At the transition-state theory on rev-vdW-DF2//r²SCAN+rVV10 level, the reaction Ge-H* + Ru(EtCp)2 → Ge-Ru(EtCp)* + EtCpH (Ru(EtCp)2 = bis(ethylcyclopentadienyl)ruthenium) on Si0.5Ge0.5(100), with OH on each dimer's Si and H on its Ge, on alternate sides of the row (1.22 nm² cell, gas at 10 Pa) (remark: not checked against measurements; one random arrangement of the alloy) shows a kB T² d ln k_des/dT for the gaseous product at 250 °C of 1.57 eV and a log10 k_des (k_des in s⁻¹) for the gaseous product at 250 °C of 4.3.
According to transition-state theory on r²SCAN+rVV10, bis(N,N'-diisopropylacetamidinato)manganese adsorbed on a full inhibitor layer of (dimethylamino)trimethylsilane (bound by SiMe3(NMe2) + H* → SiC3H9* + C2H7N; 2.8 per nm²), less one molecule per cell, on amorphous SiO2 with 4.1 OH per nm² (1.45 nm² cell, gas at 10 Pa) (remark: not checked against measurements; crowded by its periodic images; one patch of a glass that a learned potential made; the slab has a lower form; with estimated vibrations) has a log10(equilibrium coverage) of the molecularly adsorbed species at 250 °C, as a fraction of sites and with reactions neglected of -8.3.
According to optB88-vdW//r²SCAN+rVV10, the reaction O-H* + MoCl5 → O-MoCl4* + HCl at a full inhibitor layer of bis(dimethylamino)dimethylsilane (bound by SiMe2(NMe2)2 + H* → SiC4H12N* + C2H7N; 1.7 per nm²), less one molecule per cell, on amorphous HfO2 with 6.7 OH per nm² (1.19 nm² cell) (remark: not checked against measurements; an unconfirmed saddle; one patch of a glass that a learned potential made) has an apparent barrier (transition state vs. separated reactants) of -1.43 eV and an ETS(inhibited) − ETS(uninhibited), each at its best site of 0.46 eV.
According to r²SCAN+rVV10, the reaction C4H10N* → C4H9N + H* at a full inhibitor layer of butylamine (bound by BuNH2 → C4H10N* + ½ H2; 2.5 per nm²) on clean Ru(0001) (A = 1.57 nm² per cell) (remark: this method missed its lab check on layers' densities and losses) has an activation barrier of 0.69 eV, a ΔEr (products adsorbed on the surface) of -0.05 eV, a reaction energy after desorption of the gaseous product of 1.70 eV and a reaction energy for desorption of the gaseous product of 1.75 eV.
According to transition-state theory on optB88-vdW//r²SCAN+rVV10, the reaction [C8H17O3P]H* + Hf(NMe2)4 → [C8H17O3P]Hf(NMe2)3* + HNMe2 (Hf(NMe2)4 = tetrakis(dimethylamido)hafnium) at a full inhibitor layer of octylphosphonic acid (bound by OctPO3H2 → PC8H18O3* + ½ H2; 5.4 per nm²) on clean Cu(111) (A = 1.48 nm², P = 10 Pa) (remark: not checked against measurements; from a constrained structure, not a true saddle; with estimated vibrations) has a log10 of the rate constant from the adsorbed state in s⁻¹ at 250 °C of -83.8.
At the transition-state theory on HSE06-D3(BJ)//r²SCAN+rVV10 level, the reaction C4H12NOSi* + H* → C4H13NOSi at a full inhibitor layer of bis(dimethylamino)dimethylsilane (bound by SiMe2(NMe2)2 + H* → SiC4H12N* + C2H7N; 2.0 per nm²) on amorphous MoO3 with 4.1 OH per nm² (a model of molybdenum's native oxide) (1.46 nm² cell) (remark: r2SCAN+rVV10 missed its lab check on layers' densities and losses; one patch of a glass that a learned potential made) shows a log10 of the net turnover frequency in s⁻¹ at 150 °C, neglecting competing reactions of -7.2, a log10 of the net turnover frequency in s⁻¹ at 250 °C, neglecting competing reactions of -3.3, a log10 of the net turnover frequency in s⁻¹ at 350 °C, neglecting competing reactions of -0.6 and a log10 of the net turnover frequency in s⁻¹ at 450 °C, neglecting competing reactions of 1.3.
At the transition-state theory on r²SCAN+rVV10 level, the reaction C4H7O* → C3H7* + CO* at a full inhibitor layer of butanal (bound by butanal → C4H7O* + ½ H2; 5.4 per nm²) on clean Pt(111) (A = 1.67 nm² per cell) (remark: this method missed its lab check on layers' densities and losses; the reference surface relaxed to a lower form; with estimated vibrations) shows a log₁₀(Af/s⁻¹) at 250 °C of 13.4 and a log10 of the forward rate constant in s⁻¹ at 250 °C of -2.1.
At the RPBE//r²SCAN+rVV10 level, the reaction MoO2(acac)2 → C10H13MoO6* + H* (by C-H scission, on the surface's metal atoms; MoO2(acac)2 = bis(acetylacetonato)dioxomolybdenum) on bare TiN(100) (1.78 nm² cell) (remark: r2SCAN+rVV10 missed its lab check on barriers; crowded by its periodic images) shows an apparent barrier (transition state vs. separated reactants) of -0.35 eV.